First-principles data

1. orthorhombic Nb4NiC2 (Cmcm): DFT (r2SCAN) partial DOS of Nb 4d states at EF per eV and Nb atom 0.70, partial DOS of Ni 3d states at EF per eV and Ni atom 0.79, partial DOS of C 2p states at EF per eV and C atom 0.10
2. monoclinic K3Tb(PO4)2 (P21/m): DFT (r2SCAN) second-order elastic constant C11 94.9 GPa, second-order elastic constant C12 24.4 GPa, second-order elastic constant C13 33.5 GPa, second-order elastic constant C22 121 GPa, second-order elastic constant C23 41.8 GPa, second-order elastic constant C33 154 GPa
3. monoclinic Sc4Fe2Ga5 (P2/m): DFT (r2SCAN) V/N 17.6 Å^3/atom
4. monoclinic La8PdCu2 (C2/m): DFT (r2SCAN) energy width ΔE of the hyperbolic window 0.00 eV, average interband ε₂ between 800 and 2500 nm 52